According to hybrid DFT (HSE06), the carbon–germanium complex (CN–GeAl) in AlN (charge +1, spin 1/2, about Cs symmetry, nucleus: N with 4 Al at 1.86 to 1.91 Å, 3.15 Å from the atom with the most spin, mean of 2 alike) (remark: the sign means little, as η is near 1) has a ¹⁴N nuclear quadrupole coupling constant of 0.16 MHz and an EFG asymmetry parameter η of 0.99.